Calculations on Sn on In's site next to Zn on Ga's site in InGaZnO4 (P2/m) (with its cations ordered, on the In site with 6 O neighbours at a mean 2.19 Å, net spin 1 μB at charge +1 and 0 μB at charge 0) with HSE06 (remark: from an extrapolated curve; such values missed their lab check) yield an E_rel (q = +1, from the q = 0 geometry) of 0.75 eV and a Huang–Rhys factor S for relaxation in charge state +1 from the geometry of charge state 0 of 22.

Calculations on an O atom (bonded to 1 Ga and 2 Zn at 1.80 to 1.92 Å) in gallium zinc oxide (amorphous, 1 Ga per 2 Zn) (pristine, quenched model 5) with LAK on r2SCAN geometries (remark: such values missed their lab check; a learned potential made the glass) yield a ¹⁷O quadrupolar coupling constant C_Q of 4.14 MHz.

Calculations on Sc diffusing by the vacancy mechanism in ruthenium monosilicide (Pm-3m) (substituting for Ru, as a complex with a vacant Ru site) with r2SCAN (remark: not checked against measurements; an upper bound; activation energies built on it missed their lab check) yield a migration barrier in all three dimensions of 3.54 eV and a peak energy of the highest impurity–vacancy exchange step, measured from the most strongly bound impurity–vacancy pair of 2.37 eV.

Calculations on the band of the antisymmetric Al-O stretch of OH bonded to two Al (one mode per cell) at the reacting site after the step Ru(chd)(CO)3 → Ru(chd)(CO)2* + CO (chd = 1,3-cyclohexadiene) on hydroxylated α-Al2O3(0001), with 15.3 bridging OH per nm² (1.4 nm² cell) with PBEsol (remark: not checked against measurements; the product may have lower forms; less sure, as it couples to atoms that were held) yield an integrated IR absorption intensity per cell, polarised along the surface normal of 5.6 km/mol.

Calculations on an O atom (bonded to 2 Ga and 1 Zn; 2.49 Å from the defect) at an O vacancy holding two H (charge 0; as two H on metals; the missing O was bonded to 3 Ga; nearest metals Ga at 1.7 Å, Ga at 1.9 Å, Ga at 2.3 Å, Ga at 3.3 Å and Ga at 3.4 Å) in gallium zinc oxide (amorphous, 5 Ga per 1 Zn) with HSE06 on r2SCAN geometries (remark: such values missed their lab check; a learned potential made the glass) yield a ¹⁷O quadrupolar coupling constant C_Q of 6.25 MHz.

Calculations on the reaction O-H* + ZrCp(NMe2)3 → O-Zr(C5H5)(NMe2)2* + HNMe2 (first ligand exchange) on hydroxylated ZrO2(-111) (monoclinic) with 2.3 terminal OH, 2.3 bridging OH and 2.3 H2O per square nanometre (slab model with a 1.33 nm² lateral cell) with r2SCAN+rVV10 yield a zero-point vibrational contribution to the activation energy out of the adsorbed precursor state of -0.02 eV, a zero-point energy correction to the transition-state energy relative to the separated reactants of -0.01 eV, a zero-point vibrational energy (ZPVE) correction to the adsorption energy of the reactant before it reacts of 0.01 eV and a ZPE(separated products) − ZPE(separated reactants) of 0.01 eV.

With PBEsol ΔSCF on r2SCAN+rVV10 geometries, we obtain for an N atom (bonded to 2 C and Hf; one of 3 alike) of intact adsorbed Hf(NEtMe)4 on SiO2(101) (α-cristobalite, 4.9 F nm⁻²) (areal coverage of 0.61 per square nanometer) (remark: not checked against measurements) a ΔBE(N 1s) relative to N bonded to 2 C and 1 Hf in Hf(NEtMe)4(g) of 0.58 eV.

With HSE06, we obtain for an Ag dopant on a Ga site (AgGa) in cubic gallium phosphide (overall spin moment 1 μB when the defect charge is -1, 0 μB when it is -2) a ΔQ (-1/-2) of 1.79 amu^½ Å and a peak atomic displacement for the -1/-2 charge-state pair of 0.07 Å.

Calculations on N on O's site with added H near the interface of amorphous Al2O3 on β-Ga2O3(-201) (β-Ga2O3, d = 1.1 Å from interface 1) with HSE06 (remark: one site in one model) yield a total spin magnetic moment (q = 0) of 0.00 μB.

Calculations on Ge dangling bond with three Ge back-bonds in the presence of added SH, near the Al2O3/Ge(001) interface (0.5 Å from the bottom Al2O3/Ge(001) interface (interface 2), on the Ge side) with r2SCAN (remark: one site in one model; shallow levels aren't counted; a lower structure may be missing) yield a Fermi-level-independent charge state within the band gap of Ge of 0.00 e.

Calculations on a Ga dangling bond (backed by three N) with added SH near the interface of SiO2 on the polar faces of Al0.25Ga0.75N (0.6 Å into the Al0.25Ga0.75N from interface 1, the metal face, (0001), of Al0.25Ga0.75N against SiO2) with HSE06 (remark: one site in one model; the passivant also bonds to other atoms; the passivant doesn't stay bonded at the defect; the defect moves or rebonds away from this site) yield a total spin magnetic moment (q = +2) of 0.00 μB.

Calculations on Re migration by the vacancy mechanism in Pd2Si (P-62m) (on Pd's site, paired with a vacancy of Pd) with PBEsol on r2SCAN geometries (remark: not checked against measurements; activation energies built on it missed their lab check) yield an energy barrier for migration parallel to [001] of 1.67 eV, an upper-bound activation energy for migration in three dimensions of 2.01 eV and a peak energy of the highest impurity–vacancy exchange step, measured from the most strongly bound impurity–vacancy pair of 1.67 eV.